Computed values

r²SCAN+rVV10 run on monolayer Bi₂Te₃ contacted by NbSe₂ finished: ideal work of separation (unrelaxed) = 0.279 J m⁻², equilibrium interlayer distance d_eq = 3.38 Å, work function Φ of the contact = 5.80 eV, change in E_vac after adding the 2D layer = -0.415 eV
r²SCAN+rVV10 with HSE06 band edges run on Pt₃Ge(112) [I4/mcm]/Ga₂AsP(100) [P4̄m2] [zincblende (110)] Schottky contact (remark: this method failed a lab check: a barrier's change between two metals on one substrate) finished: Φ_Bn = 1.35 eV, Φ_Bp = 0.405 eV